{"formula": "As4KRbRe4", "sg": "C2/m, No. 12", "xc": "PET-OMat-S (machine-learned potential)", "remark": "doubtful: it relaxed to a cell whose proportions differ from the given one's by over 8%", "VRH shear modulus G [GPa]": 32.94, "E_Hill [GPa]": 86.17, "isotropic Poisson ratio (VRH)": 0.308, "polycrystalline longitudinal elastic wave velocity vl [km s⁻¹]": 3.737, "aggregate shear-wave velocity VS [km s⁻¹]": 1.968, "θD from the mean sound velocity [K]": 230.9}
{"formula": "ordered WSe1.5S0.5", "sg": "Cm, No. 8", "xc": "DFT (LDA)", "remark": "doubtful: it includes the strain energy of another functional's geometry", "E_form [eV per atom]": -0.70}